bare Ni(111), ordered monolayer of C6H6O (R-OH → RO* + ½ H2, R = phenyl), 4.81 molecules per nm², 2 per cell by optB88-vdW on rev-vdW-DF2 geometries (remark: not checked against measurements; uncertain by about 0.2 μB) -> m_spin(coated FM slab) − m_spin(uncoated FM slab) 0.3 μB per molecule